FeRh2Ir (Cm, No. 8) by r2SCAN → density of states at the Fermi level 0.84 per eV per atom
AcCrO4Cl (C2/m) by r2SCAN → 3d-projected electron count per Cr site in the occupied bands 3.8, DOS-weighted average of E − E_VBM over occupied Cr 3d states -4.35 eV, 6d-projected electron count per Ac site in the occupied bands 1.0, DOS-weighted average of E − E_VBM over occupied Ac 6d states -2.87 eV, 5f-projected electron count per Ac site in the occupied bands 0.4, DOS-weighted average of E − E_VBM over occupied Ac 5f states -2.19 eV